DFT results

We ran PET-OMat-S (machine-learned potential) on InCoTi2 (100) in C2/m, #12 (12.3 Å film) and found that its surface energy σ is 1.49 J/m^2.

When Pt3W (100) in Pmmn, #59 (4.5 Å film) is calculated with optB88-vdW (remark: doubtful: it includes the strain energy of another functional's geometry), the surface energy σ is 1.99 J/m^2.

When the (100) surface of BaCaCuO3 in C2/m (12.4 Å film) is calculated with r2SCAN+D3(BJ)-ATM, the surface energy σ is 0.75 J/m^2.

When the (001) surface of Ca3Y in P4/nmm (21.5 Å film) is calculated with r2SCAN meta-GGA, the surface energy σ is 0.50 J/m^2.